rev-vdW-DF2//r2SCAN+rVV10 predicts that the etch step *ZnF2 + HF(g) → *ZnF2-F + H (on 1 O), where F is shared with Zn and Zn (HF splitting its H-F bond) on fluorinated wurtzite ZnO(0001), with 5.6 bridging F per nm² (1.08 nm² cell) (remark: not checked against measurements; the polar slab has an unscreened field) has a ΔE_ads prior to reaction (< 0 when bound) of -0.90 eV and a reaction energy ΔEr (product relative to isolated reactants) of -0.68 eV.